With r2SCAN ΔSCF on r2SCAN+rVV10 geometries, we obtain for a surface Mo atom (bonded to 10 Mo, and to Cl and W of the adsorbate; 0.1 Å above the adsorbate-free surface's top heavy atom) beside intact adsorbed WOCl4 on bare Mo(110) (coverage 0.89 per nm²) (remark: its lab check passed, but had no case like this; partly dissociated, with a bond stretched by over 18%; at best metastable, as a reacted form is lower) a Mo 3d5/2 core-level binding energy relative to EF (calibrated against one experimental peak) of 227.69 eV, a Mo 3d5/2 core-level shift with respect to the substrate line of -0.20 eV, an initial-state contribution to the substrate-referenced molybdenum 3d5/2 binding-energy shift of -0.04 eV and a final-state component of the Mo 3d5/2 CLS (referenced to the substrate line) of -0.16 eV.